When a neutral In-site vacancy (3-fold site) in La3Rh2In3 (P-1) (calculated in a cell of 32 atoms) is calculated with PBEsol, the density of states within about 0.4 eV of the Fermi level is 0.605 states/eV per atom.
When HfMoSn2Se8 (C2/m) is calculated with LDA (remark: not the ground state), the density of states within about 0.4 eV of the Fermi level is 0.521 states/eV per atom, the spin polarisation near the Fermi level is 2.23 % and the largest spin moment on one atom is 0.158 μB.
We ran OFR2 on a neutral N-site vacancy (next to 4 In) in In2AlN2As (P3m1) (calculated in a cell of 24 atoms) and found that its density of states within about 0.4 eV of the Fermi level is 0.166 states/eV per atom.
We ran r²SCAN+SOC on V substituting for Ir in CaIrO3 (P6322) (1 in 6) and found that its density of states within about 0.4 eV of the Fermi level is 0.268 states/eV per atom.
We ran PBEsol on neutral Ga on the Si site (5-fold site) in La2Ir4GaSi3 (P-4m2) (calculated in a cell of 30 atoms) and found that its density of states within about 0.4 eV of the Fermi level is 0.551 states/eV per atom.
When Ga substituting for Sn (8-fold site) in Ni6Cu4Sn3Bi (Cm) (1 in 9) is calculated with r²SCAN+SOC, the density of states within about 0.4 eV of the Fermi level is 0.514 states/eV per atom.
When a neutral Sb-site vacancy (5-fold site) in Hf2SnSb3 (P-4m2) (calculated in a cell of 24 atoms) is calculated with PBEsol, the density of states within about 0.4 eV of the Fermi level is 0.397 states/eV per atom.
When Ge incorporated on the Al sublattice (site 1 of 3) in Ru2Ni3PtAl6 (P4/mmm) (Ge doping level: 4.17%) is calculated with HSE06, the density of states within about 0.4 eV of the Fermi level is 0.241 states/eV per atom.